Calculations on migration of fluorine in the plane of the coincidence interface between Cu(111) and the N-terminated (111) face of TiN (4:3 supercell match, relative rotation 30°, with the strain (-2.4% and -2.4%) applied to TiN) with RPBE (remark: the same calculation in r2SCAN missed its lab check; an idealized interface) yield a migration energy of the substitutional fluorine–copper vacancy complex along [-101] of 0.57 eV and a migration energy of the substitutional fluorine–copper vacancy complex along [1-21] of 0.57 eV.